Simulation summary

SiH2(OH)–OSiH3 + F⁻ reaction in water (Si–O cleavage, cluster model of HSQ), 3 further explicit waters, etchant at 1 mol/L, associative path | ωB97M-V/SMD//B3LYP-D4 (remark: this method missed its lab check; rough, as its top isn't a saddle) | activation free energy at 25 °C (largest rise from the reactants or any earlier minimum): 63.0 kJ/mol | log10(k_Eyring/s⁻¹) per bond at 25 °C with 1 mol/L etchant: 1.8 | log_10 of the per-bond second-order Eyring rate constant (M⁻¹ s⁻¹) at 25 °C in the dilute limit: 1.8
reaction AlH(CH3)Br* → AlHBr* + CH3* on Al-terminated γ-TiAl(110) | RPBE//rev-vdW-DF2 (remark: this method puts whole depositions too far uphill) | ΔE_rxn (species adsorbed separately): 0.29 eV
4H-silicon carbide, Ag_C center, 4H polytype, hexagonal (h) C site, charge +3 | PBEsol (partly with r2SCAN force constants) + T-matrix (remark: not checked against measurements; the defect's scattering is probably a little low; a weak resonance can come from the cell's size; from a small supercell, whose images affect the defect strongly) | resonance frequency for phonon scattering: 1.7 THz
amorphous InGaZnO4 of low density (5.24 g/cm³), O atom (bonded to 2 In, 1 Ga and 1 Zn; to 1 In, 1 Ga and 1 Zn without the defect; 2.72 Å from the defect) at an O vacancy (charge +2; the missing O was bonded to 1 In and 2 Zn; nearest metals Zn at 2.2 Å, In at 2.4 Å, Zn at 3.0 Å, Ga at 3.1 Å and Ga at 3.2 Å) | HSE06 on r2SCAN geometries (remark: such values missed their lab check; a learned potential made the glass) | ¹⁷O C_Q: 3.08 MHz
MoO2Cl2 on Si(100)-(2×1) bearing an OH–H pair on every dimer in the same-side (non-alternating) arrangement along the row, coverage 0.85 per nm², intact | RPBE-D3//r2SCAN+rVV10 (remark: not checked against measurements; at best metastable, as a reacted form is lower in r2SCAN+rVV10) | adsorption energy E_ads (negative = exothermic): -0.72 eV
clean (111) facet of Cu, reaction CoCp2 → Co(C5H5)* + C5H5* (CoCp2 = bis(cyclopentadienyl)cobalt), 0.88 nm² cell | r2SCAN+rVV10 (remark: this method missed its lab check on barriers; a higher saddle may lie on the way; an unconfirmed saddle) | activation barrier relative to the adsorbed state: 1.29 eV | ΔE_TS (vs. separated reactants): 0.15 eV
the gas-phase dissociative electron attachment e⁻ + CF3CH2CH3 → CH3CHCF3⁻ + H, parent molecule: 1,1,1-trifluoropropane | B2GP-PLYP-D3(BJ)//ωB97X-D3(BJ) (remark: not checked against measurements) | thermochemical reaction threshold ΔE(0 K): 3.13 eV
O on Te's site beside a vacancy of Te across the layer in free-standing monolayer 2H-MoTe2 | DFT-HSE06 (remark: not checked against measurements) | binding energy of the complex (neutral defects, positive = bound): 0.57 eV
Al-doped (11-24)[1-100] symmetric tilt grain boundary in hcp Ru, substituting for Ru, 1.55 solute atoms per nm² | r2SCAN + Landauer transport (remark: this method missed its lab check on pure metals' clean boundaries; may not be converged) | excess specific resistance relative to the clean boundary: 0.063 fΩ m² | AR: 0.805 fΩ m² | mean probability of electron backscattering at the interface: 58.7 % | ballistic Landauer conductance per unit area: 0.7282 ×10¹⁵ S/m²
wurtzite GaN with Hf on 12.5% of the cation sites and compensating vacancies on 4.17% of the cation sites, stress-free, one quasi-random Ga40Hf6N48 cell, lowest unconstrained path found for polarization reversal in 48 formula units | r2SCAN+rVV10 | V‡ per cation site: 23.81 Å³ | axial ratio c/a of the saddle-point configuration: 1.617 | computed VBM–CBM gap (at the transition state): 1.9 eV
amorphous Si3N4 with surface densities of 4.3 NH2 and 4.3 NH per nm², reaction Mo(CO)6 → Mo(CO)5* + CO at a full inhibitor layer of acetylacetone (enol) (bound by Hacac + NH2* → C5H7O2* + NH3; 3.4 per nm²), 1.16 nm² cell, gas at 10 Pa | transition-state theory on ωB97M-V//r2SCAN+rVV10 (remark: not checked against measurements; from a constrained structure, not a true saddle; its edge-sharing tetrahedra may be unusually reactive; one patch of a glass that a learned potential made; the slab has a lower form; with estimated vibrations) | log10 of the first-order rate constant for reaction of the adsorbed species, in s⁻¹, at 250 °C: -45.7
Al (Fm-3m), V migration by the vacancy mechanism, path: the lowest for long-range travel, on Al's site, paired with a vacancy of Al | RPBE (remark: the same calculation in PBEsol missed its lab check) | lowest principal component of the activation elastic dipole tensor, transition state minus the orientation average of the ground state (positive if the crystal expands): -0.8 eV | ΔP_2 (ΔP_1 ≤ ΔP_2 ≤ ΔP_3), principal values of the saddle-point elastic dipole minus the orientation-averaged ground-state dipole, positive = expansive: 2.2 eV | max. principal value of the migration dipole tensor, transition state minus orientational average of the ground state (> 0 for expansion): 7.7 eV
gas-phase dissociation TaCl4(OMe)⁻ → TaCl4⁻ + OCH3 | ωB97M-V//ωB97X-D3(BJ) (remark: not checked against measurements; a ground state's spin is unsure) | ΔE_diss(0 K): 4.29 eV
clean (100)-oriented TiN surface, reaction [C2H6N]* + Mo(PhEt)2 → [C2H6N]Mo(PhEt)* + PhEt (Mo(PhEt)2 = bis(ethylbenzene)molybdenum) at a full inhibitor layer of bis(dimethylamino)dimethylsilane (bound by SiMe2(NMe2)2 → SiC4H12N* + C2H6N*; 1.1 per nm²), 1.78 nm² cell | optB88-vdW//r2SCAN+rVV10 (remark: not checked against measurements; a structure isn't fully relaxed) | reaction energy from the separated reactants to the separated products: -0.59 eV
alpha-quartz SiO2 (P3221), interstitial Pt, net spin 1 μB at charge +1 and 0 μB at charge 0 | DD-r2SCAN (remark: such values missed their lab check) | energy released on relaxing charge state +1 from the equilibrium geometry of charge state 0 to its own: 1.99 eV | S_HR in charge state +1, from the geometry of charge state 0: 100 | effective phonon energy at charge +1, +1/0 configuration coordinate: 17 meV | energy released on relaxing charge state 0 from the equilibrium geometry of charge state +1 to its own: 1.61 eV | S_HR in charge state 0, from the geometry of charge state +1: 78 | effective phonon energy at charge 0, +1/0 configuration coordinate: 17 meV
bare (-111)-oriented monoclinic HfO2 surface, ordered monolayer of the sulfonic acid C8H18O3S (R-SO3H → RSO3* + H*, R = octyl, H* on a surface anion), 2.29 molecules per nm², 1 per cell | BEEF-vdW on rev-vdW-DF2 geometries (remark: not checked against measurements) | reaction energy per molecule relative to the uncoated surface and gas-phase molecules (negative = favorable): -3.18 eV
Ta dopant on the Hf site at the 180° (100) domain wall in orthorhombic Pca2_1 HfO2, with the tetragonal pattern kept and the polar layers in register, charge +1, defect at (0, 0, 0) of the non-polar parent's cell, one defect per 51 Å² of wall | HSE06 on r2SCAN+rVV10 geometries (remark: not checked against measurements; the fixed cell favours places midway through a step; uncorrected for its images' field, which can attract the wall) | binding energy of the defect to the domain wall, positive for attraction: 0.069 eV
the reaction AlH2I* → AlHI* + H* on Mo(110) | harmonic transition-state theory on r2SCAN+rVV10//rev-vdW-DF2 (remark: the same calculation in rev-vdW-DF2 missed its lab check on barriers; a bond is so stretched that an adsorbate may be little more than its pieces) | log10 of the forward rate constant in s⁻¹ at 200 °C: 13.0 | log10 of the forward rate constant in s⁻¹ at 300 °C: 13.1 | log10 of the forward rate constant in s⁻¹ at 400 °C: 13.1
F-43m InP with [Si_P] = 1.2×10²¹ cm⁻³ (6.25% of P sites), periodic array of neutral dopants, at the undoped r2SCAN+rVV10 lattice, no spin-orbit coupling | HSE06 on r2SCAN geometries (remark: not checked against measurements) | scattering potential of the dopant for valence band holes (product of cell volume and r.m.s. matrix element, wave vector change 0.76 Å⁻¹, 0.25 eV from the band edge): 140 eV Å³
2×1-reconstructed (100) face of germanium with each row consisting of identically oriented OH–Ge–Ge–H dimers, band of the Hf-N stretch of N bonded to two C and Hf (mixed with the rock of CH3 bonded to N; skeletal bend at N bonded to two C and Hf; the 2nd highest in wavenumber of 3 such; one mode per cell) at the reacting site after the step O-H* + Hf(NEtMe)4 → O-Hf(NEtMe)3* + HNEtMe, 1.3 nm² cell | r2SCAN+rVV10 (remark: the product may have lower forms) | wave number (harmonic): 517 cm^-1 | harmonic vibrational frequency upon H-to-D isotopic substitution: 463 cm^-1
(10-10) surface of AlN with one NH2 group bonded to each outermost aluminum and one hydrogen atom to each outermost nitrogen, band of the rock of NH2 bonded to Al (mixed with the Al-N stretch of NH2 bonded to Al; 4 modes per cell) at the reacting site before the step N-H* + Hf(NMe2)4 → N-Hf(NMe2)3* + HNMe2, 0.9 nm² cell | r2SCAN+rVV10 (remark: not checked against measurements; less sure, as it couples to atoms that were held) | absolute IR intensity A per cell (E-field perpendicular to the surface): 38 km/mol
oxygen vacancy (V_O) close to the interface between amorphous HfO2 and amorphous InGa3Zn2O8, 0.2 Å into the amorphous HfO2 from interface 1, total charge 0, reaction: the O vacancy + H2 → 2 H on its cations | r2SCAN+rVV10 + transition-state theory with a kT/h prefactor (remark: one path at one site in one model; the products have a lower arrangement; not checked against measurements) | log10 of the reverse-reaction rate per second with zero-point vibrational energy correction, 125 °C: 3.0 | log10 of the reverse-reaction rate per second with zero-point vibrational energy correction, 400 °C: 7.3
a free-standing (-111) film of 6 cation layers cut from monoclinic (P21/c) ZrO2, bare, doped with 2 N for O and 1 O vacancy per 44 Å² cell, dopants in the second cation layer | PBEsol on r2SCAN+rVV10 geometries (remark: not checked against measurements) | dopant solution energy referenced to NH3 (taken up) and H2O (released): 2.758 eV per N | doping-induced change in the vacuum level difference (dopant-side surface minus opposite surface): 0.26 eV
gas-phase dissociative electron attachment e⁻ + In(NMe2)2 → In(NMe2) + NMe2⁻ | ωB97M-V//ωB97X-D3(BJ) (remark: not checked against measurements) | thermochemical reaction threshold ΔE(0 K): 0.12 eV
initially bare Si0.5Ge0.5(100), with buckled dimers (p(2×2)), after adsorbing 6.5 HCl per nm², 1.23 nm² cell | r2SCAN+rVV10 (remark: a rebuilt layer, which a real surface needn't reach; one random arrangement of the alloy) | Bader charge before modification (mean), lifted surface Si bonded to 3 added Cl: 0.15 e | average Bader charge after modification on lifted surface Si bonded to 3 added Cl: 2.25 e | initial mean length of the Si–Ge back bonds that survive modification, for surface Si that ends up lifted and bonded to 3 added Cl: 2.443 Å | ⟨d(Si–Ge)⟩ after modification (unbroken back bonds, lifted surface Si bound to 3 added Cl): 2.365 Å
aqueous protolytic equilibrium [Fe(C3H4N2)(H2O)5]²⁺ ⇄ [Fe(C3H4N2)(OH)(H2O)4]⁺ + H⁺, ligand, in any protonation state: imidazole | PBE0-D3(BJ)/SMD//B3LYP-D4 with 12 explicit outer waters (remark: the same calculation in ωB97M-V/SMD missed its lab check; the method's mean absolute error on like measurements is 2.2 log units) | acid dissociation constant (pKa) at 25 °C: 6.9
gaseous CH3C(CH)CH3 | ωB97M-V//ωB97X-D3(BJ) (remark: not checked against measurements) | adiabatic ionization energy (AIE) including structural rearrangement of the cation: 6.93 eV
one V atom on free-standing graphene with a divacancy whose 4 rim atoms are replaced by N | r2SCAN+rVV10 (remark: this method missed its lab check) | binding energy at the most stable site, relative to the free atom (positive = bound): 7.94 eV | saddle-point energy for permeation relative to the free atom: -7.82 eV | adsorption energy at the most stable site relative to bulk V, negative if more stable than the bulk: -3.03 eV | relative energy of the pass-through transition state (zero: V atom in its bulk): -2.91 eV | energy of the most strongly bound site measured from the adatom state on the pristine sheet: -6.86 eV | relative energy of the pass-through transition state (zero: adatom on pristine sheet): -6.74 eV
In-Ga-Zn oxide (amorphous, 4:1:1 metal atomic ratio), Ga atom (neighbours O at 1.87, 1.90 and 2.00 Å; H at 1.58 Å; nearest metal In at 3.05 Å; 1.58 Å from the defect) at an O vacancy holding one H (charge +1; as H on metal; the missing O was bonded to 1 In and 2 Ga; nearest metals Ga at 1.8 Å, In at 2.3 Å, Ga at 2.7 Å, In at 3.6 Å and In at 3.6 Å) | DFT-r2SCAN (remark: not checked against measurements; a learned potential made the glass; without the cell's charged background, about 0.2 eV higher per unit of positive charge; with the core hole its sign may differ) | initial-state ΔBE(Ga 1s) vs. the Ga mean in the defect-free film: 0.16 eV | initial-state gallium 1s core-electron binding energy minus that of the same atom without the defect: 0.04 eV
slab model of the monoclinic Hf0.5Zr0.5O2 (001) surface (P21/c, free-standing, 6 cation layers), Hf and Zr in alternate planes, with 1 × (O replaced by 2 F) on each face per 27 Å² cell | r2SCAN+rVV10 (remark: not checked against measurements) | average metal–fluorine bond distance for F bonded to 2 cations on the side with the lower vacuum level: 2.14 Å | avg. F Bader charge (bound to 2 cations, lower-E_vac face): -0.75 e | average metal–oxygen bond distance for O bonded to 2 cations on the side with the lower vacuum level: 1.96 Å | avg. O Bader charge (bound to 2 cations, lower-E_vac face): -1.23 e | average metal–oxygen bond distance for O bonded to 3 cations on the side with the lower vacuum level: 2.09 Å | avg. O Bader charge (bound to 3 cations, lower-E_vac face): -1.31 e
reaction Ir(hfac)* + O* → Ir(CF3C(O)CC(CF3)O)* + OH* on Ir(211), hfac: hexafluoroacetylacetonate | RPBE//rev-vdW-DF2 (remark: this method puts whole depositions too far uphill) | ΔE_rxn (species adsorbed separately): -0.01 eV
In-Ga-Zn oxide (amorphous, 1:1:4 metal atomic ratio), O atom (bonded to 1 In and 3 Zn; 3.61 Å from the defect) at interstitial H (charge +1; as a hydroxyl; nearest metals Zn at 2.3 Å, Zn at 2.4 Å, Zn at 2.5 Å, Zn at 2.6 Å and In at 2.7 Å) | LAK on r2SCAN geometries (remark: such values missed their lab check; a learned potential made the glass) | ¹⁷O C_Q: -1.81 MHz